First-principles data

K2NiF4-type CdCs2Cl4 was studied in r2SCAN+rVV10, where its ab-plane effective electron mass equals 0.43 m_0 and its c-axis electron effective mass equals 0.92 m_0. PdKCsTe2 (Imm2, No. 44) was studied in r2SCAN+rVV10, where its me* along a equals 0.36 m_0, its electron effective mass along b equals 0.46 m_0 and its c-axis electron effective mass equals 5.0 m_0. Within r2SCAN, TaKSiO5 (C2/c, No. 15) is found to have an electron effective mass in a direction tilted 3 degrees from the c axis of 0.53 m_0, an effective mass of conduction electrons along a direction inclined 3° to the reciprocal lattice vector a* of 5.6 m_0 and an electron effective mass along b of 9.1 m_0. β-MgCl2 (P-3m1) was studied in r2SCAN+rVV10, where its ab-plane effective electron mass equals 0.36 m_0 and its c-axis electron effective mass equals 0.45 m_0. Within r2SCAN, SnMnLi2S4 (Pc, No. 7) is found to have a me* at 9° from the ab-plane normal of 0.83 m_0, an effective electron mass at 9° to the a direction of 3.4 m_0 and an electron effective mass along b of 4.0 m_0. Within r2SCAN+rVV10, CH4LiO3P (P21/c, No. 14) is found to have an electron effective mass along b of 0.57 m_0, an effective mass of electrons at an angle of 19° to [101] of 0.64 m_0 and an effective mass of electrons at an angle of 19° to [10−1] of 0.68 m_0. Within r2SCAN, Ni4ZrHf2Sb4 (I-42m, No. 121) is found to have an ab-plane effective electron mass of 1.4 m_0 and a c-axis electron effective mass of 0.48 m_0. Within r2SCAN+rVV10, NbTl2CsBr8 (P2/m, No. 10) is found to have a me* at 8° from the ab-plane normal of 1.3 m_0, an effective electron mass at 8° to the a direction of 2.1 m_0 and an electron effective mass along b of 6.8 m_0.